formula	functional	remark	ΔE_hop, easy direction [eV]	activation energy for adatom exchange with a surface atom [eV]
Hf_1 on Cu(100)	RPBE	the same calculation in r2SCAN+rVV10 missed its lab check on barriers	0.528	0.552